Simulation summary

crystal; space group; case; method; result
B2 N1 P1; -; atomically thin sheet, +1.6% uniaxial strain along the shortest lattice vector, other dimensions fixed; HSE06; electron affinity 2.8 eV
Cd1 O6 Sr2 Te1; C2/m, #12; -; PBEsol; mean distance from the Cd site to its 6 nearest neighbours 2.253 Å